RuIn31Sb32 [P-43m] by r2SCAN+rVV10 → ρ 5.71 g/cm³, decomposition energy ΔEd (compound minus competing phases) 37 meV/atom, cohesive energy 2.95 eV/atom, density of states at the Fermi energy 0.06 per eV per atom
Sr2Ga2O5 [Pbca] by r²SCAN → ρ 5.08 g/cm³, decomposition energy ΔEd (compound minus competing phases) -1 meV/atom, cohesive energy 5.20 eV/atom
Mg3In [R-3m] by r²SCAN → ρ 3.51 g/cm³, decomposition energy ΔEd (compound minus competing phases) -9 meV/atom, cohesive energy 2.00 eV/atom, density of states at the Fermi energy 0.40 per eV per atom
Zr30Nb6C30N [P2/m], spin-unpolarized by r²SCAN → ρ 6.69 g/cm³, cohesive energy 7.52 eV/atom, density of states at the Fermi energy 0.267 per eV per atom
Cu4Be [I4/mmm] by r²SCAN → ρ 8.18 g/cm³, decomposition energy ΔEd (compound minus competing phases) 13 meV/atom, cohesive energy 3.91 eV/atom, density of states at the Fermi energy 0.28 per eV per atom
CsHgTl3 [I4mm] by r²SCAN → ρ 8.71 g/cm³, decomposition energy ΔEd (compound minus competing phases) 10 meV/atom, cohesive energy 1.63 eV/atom, density of states at the Fermi energy 0.63 per eV per atom
CdI2-type nickel ditelluride by r2SCAN+D4 → ρ 7.67 g/cm³, density of states at the Fermi energy 0.51 per eV per atom [lab value: density 7.73 g/cm³ (melonite, calculated from X-ray cell)]
Cu16ScIn7Al8Se16S16 [P1] by r2SCANh → ρ 4.70 g/cm³, decomposition energy ΔEd (compound minus competing phases) 47 meV/atom
B31 manganese phosphide by r²SCAN → ρ 5.78 g/cm³, cohesive energy 3.87 eV/atom, density of states at the Fermi energy 0.469 per eV per atom [lab value: density 5.776 g/cm³ (X-ray)]
Ce3Al [P63/mmc] by r²SCAN → ρ 7.03 g/cm³, decomposition energy ΔEd (compound minus competing phases) 17 meV/atom, cohesive energy 4.09 eV/atom, density of states at the Fermi energy 1.79 per eV per atom [lab value: density 6.342 g/cm³ (hexagonal, X-ray density)]
Sc2Mo3O12 [Pbcn] by r²SCAN → ρ 3.06 g/cm³, decomposition energy ΔEd (compound minus competing phases) -67 meV/atom, cohesive energy 6.14 eV/atom
Th2Si3 [Imm2] by r²SCAN → ρ 7.76 g/cm³, decomposition energy ΔEd (compound minus competing phases) 59 meV/atom, cohesive energy 5.80 eV/atom, density of states at the Fermi energy 0.65 per eV per atom